First-principles data

the aqueous cleavage of the Si-N bond of Si(OSiH3)2(NH2)-NHSiH3 (a cluster model of silicon oxynitride) by H2PO4⁻, 3 further explicit waters, etchant at 1 mol/L, associative path by PBE0-D3(BJ)/SMD//B3LYP-D4 (remark: this method missed its lab check) → Gibbs energy of the reactant complex relative to the separated reactants (25 °C) 10.4 kJ/mol, Gibbs energy of the first intermediate relative to the separated reactants (adduct, 25 °C) -17.3 kJ/mol, Gibbs energy of the second transition state relative to the separated reactants (H transfer, 25 °C) 11.5 kJ/mol, Gibbs energy of the second intermediate relative to the separated reactants (adduct, 25 °C) 5.9 kJ/mol, Gibbs energy of the third transition state relative to the separated reactants (Si-N breaks, 25 °C) 26.4 kJ/mol, Gibbs energy of the product complex relative to the separated reactants (25 °C) -52.0 kJ/mol